1. PdGeSi (space group I4mm): OFR2 heat of formation 0.0 eV/atom
2. Ra₂SrWO₆ (space group C2/m): TASK (remark: doubtful) direction-averaged hole mass mh (harmonic mean) 7.362 m0
3. ordered Sr₀.₇₅Ca₀.₂₅O (space group Pm3̄m), -1% [001] uniaxial strain: PBEsol V/N 16 Å^3/atom
4. Ba₆S₅Te (space group C2/m), strained +6.75% in shear between [001] and [010]: PBEsol computed band gap Eg 1.7 eV
5. Rb2AuBr (space group P4/mmm): PET-OMat-S (machine-learned potential) heat of formation -1.0 eV/atom
6. Ni₅AuSn₆ (space group R3̄), (0001) plane strained biaxially by -0.75%: SevenNet-l3i5 (machine-learned potential) strain energy per atom 0.992 meV/atom, mean in-plane stress (negative in compression) -1.152 GPa
7. KAgTe (space group P6₃/mmc): r2SCAN V/N 32 Å^3/atom
8. In₂Al₂NP₃ (space group P3m1): Hartree-Fock V/N 21 Å^3/atom
9. ordered BaMg₀.₅Cd₀.₅ZnSe₃ (space group C2/m), +1.6% biaxial (010) strain at constant perpendicular cell length: PET-MAD-S 1.6 (machine-learned potential) strain energy per atom 3.345 meV/atom, mean in-plane stress (negative in compression) 1.261 GPa
10. half-Heusler LiZnAs (space group F-43m), at 1.5 GPa: PBEsol (remark: doubtful) mean clamped-ion dielectric constant 12.19, directionally averaged long-wavelength refractive index 3.492
11. Ni7Al (space group I4/mmm): HSE06 computed band gap Eg 0.0 eV
12. BaCuGe (space group P6̄m2): PBEsol ρ(300 K) 43 μΩ cm
13. LiCu₂Sb₂ (space group I4/mmm): PET-OMat-S (machine-learned potential) V/N 21 Å^3/atom
14. TiTe₃ (space group P2₁/m): HSE06+D3(BJ) DOS near EF (about ±0.4 eV) 0.253 states/eV per atom
15. SrIn2O4 (space group Pnma), -0.8% biaxial strain in the (001) plane: r2SCAN (remark: without LO-TO splitting) ω_max(Γ) 604 cm-1
16. cubic antiperovskite Sr₃SnO: r2SCAN V/N 27 Å^3/atom